Simulation summary

Al8As7Sb in Pm, uniaxial [010] strain of +2.4%; r²SCAN; a-axis lattice constant: 9.614 Å; cell parameter along the b axis: 4.145 Å; c-axis lattice parameter: 9.615 Å; ρ_calc: 3.740 g/cc; avg. NN distance r_NN: 2.471 Å; shortest Sb–neighbor distance in the first coordination shell: 2.610 Å
PtNiCu2Al4 in Pmmm, (001)-plane biaxial strain: -2%; GGA-PBEsol; D(E) averaged from about 0.2 eV below to about 0.2 eV above E_F: 0.259 states/eV per atom; strain energy: 3.082 meV per atom; avg. in-plane stress (+ = tension): -1.250 GPa
NiVSe4 in Cmmm, at 5 GPa; LDA; a-axis lattice constant: 7.809 Å; cell parameter along the b axis: 7.965 Å; c-axis lattice parameter: 3.428 Å; ρ_calc: 6.629 g/cc; avg. NN distance r_NN: 2.324 Å; Ni-site bond length averaged over the 6 nearest neighbours: 2.317 Å
CdZnS2 in P3m1, +1% biaxial strain in (0001), no Poisson relaxation; mBJ; computed E_g^dir: 2.865 eV
CdZnTe2 in R3m, (0001)-plane biaxial strain: -3%; GGA-PBEsol; a-axis lattice constant: 4.288 Å; c-axis lattice parameter: 22.29 Å; ρ_calc: 6.077 g/cc; avg. NN distance r_NN: 2.647 Å; shortest Zn–neighbor distance in the first coordination shell: 2.611 Å; longest Zn–neighbour distance in the first coordination sphere: 2.625 Å
Hg3SO6 in P3_121, +2.4% biaxial strain in (0001), no Poisson relaxation; rev-vdW-DF2 (remark: doubtful: the gap is so narrow that the bands may be inverted); electron band mass: 0.34 m₀
mercurous iodide (HgI) in Fm-3m; rSCAN (remark: doubtful: it includes the strain energy of another functional's geometry); E − E(I4/mmm): 213.6 meV per atom
AuBS2 in Pmc2_1; optB88-vdW; D(E) averaged from about 0.4 eV below to about 0.4 eV above E_F: 0.171 states/eV per atom
ZrTi3O8 in Pm, uniaxial [100] strain of +1%; GGA-PBEsol; strain energy: 0.199 meV per atom; uniaxial tensile stress (negative in compression): 0.443 GPa
Ir2ZnSi2 in P-3m1, +0.5% biaxial strain in the (0001) plane; GGA-PBE; computed VBM–CBM gap: 0.00 eV
SrZnAsI in Pmm2; GGA-PBEsol; formation energy: -0.71 eV/atom
YInV2O8 in I-4; GGA-PBE; atomic volume: 11.8 Å³ per atom
Mg2SiGeO6 in R3; HSE; computed E_g^dir: 6.332 eV
Mg2Hg3S4Se in R3m; SevenNet-0 (machine-learned potential); elastic modulus C44: 11.87 GPa
collinsite (Ca2MgH4P2O10), +2% biaxial strain in (001), no Poisson relaxation; vdW-DF-C09; computed E_g^dir: 5.494 eV
CoC2N2S2, isolated sheet, biaxial in-plane strain ε = +3%; rSCAN; net magnetization: 0.14 Bohr magnetons per atom
NbNBr in Pmn2_1; GGA-PBEsol; formation energy: -0.93 eV/atom
fcc tin, uniaxial [111] strain of +2.4%; GGA-PBEsol; computed VBM–CBM gap: 0.00 eV; vs expt.: unstrained Sn (α): band gap 0.0 eV (0 K, direct)
CoNiAl2 in P2/m, +0.75% biaxial strain in the (010) plane; GGA-PBEsol; longest Al–neighbour distance in the first coordination sphere: 2.702 Å; strain along the (010) plane normal: -0.641 %
Rh3Si2 in P-3m1, (0001)-plane biaxial strain: +1%; MACE-MPA-0 (machine-learned potential) (remark: without LO-TO splitting); maximum zone-center phonon frequency (no LO-TO splitting): 323 cm-1
HgCd3S2Te2 in P3m1; GGA-PBEsol; formation energy: -0.35 eV/atom
InGaO3 in R32, (0001)-plane biaxial strain: -2.25%; GGA-PBE; electron band mass: 0.18 m₀
lutetium cobaltite perovskite; PBE+U; formation energy: -2.70 eV/atom
Ge3C in R3m; LDA; minimum optical phonon frequency ω_min at the Γ point (imaginary modes negative): 77.51 cm-1